Computed values

| Formula | Symmetry | Case | Functional | Computed band gap [eV] | lab value |
|---|---|---|---|---|---|
| Ir2Si3S3 | R-3 | - | an optimally tuned hybrid with spin-orbit coupling | 1.69 | - |
| La2InAlO6 | Cmc21 | - | HSE06 hybrid DFT | 4.11 | - |
| NiSn(OH)6 | P21 | - | r2SCAN+U | 3.72 | - |
| CaYAlHfO6 | P-1 | - | HSE06 hybrid DFT | 6.62 | - |
| LiB2N2 | Cm | - | r2SCAN+rVV10 | 0.00 | - |
| CsTlW2O8 | P-3 | - | r2SCAN+U | 3.92 | - |
| Hf-Au-Sn compound Hf3Au4Sn4 | I-42m | - | r2SCAN meta-GGA | 0.46 | - |
| CsNa2Ba2H5Br2 | I4/mmm | - | HSE06 hybrid DFT | 4.35 | - |
| Pb2TiGeO6 | Fm-3m | - | DD-r2SCANH with spin-orbit coupling | 3.60 | - |
| BN | R3m | start: r²SCAN | GW (G0W0@r2SCAN) | 7.86 | BN (hexagonal, P63/mmc): band gap 6.4 eV (approximate) |
| ZnBe3Te4 | I-42m | - | r2SCAN meta-GGA | 2.38 | - |
| NaSrSnSe (sodium strontium tin selenide) | F-43m | - | r2SCAN meta-GGA | 0.88 | - |